When Sn at the Σ13 (31-40)[0001] symmetric tilt grain boundary in hcp Ru (substituting for Ru 0.7 Å from the boundary plane, one solute atom per 0.83 nm²) is calculated with r2SCAN meta-GGA (remark: this method missed its lab check), the segregation energy ΔE<sub>seg</sub> from a bulk Ru substitutional site (negative if bound) is -0.69 eV.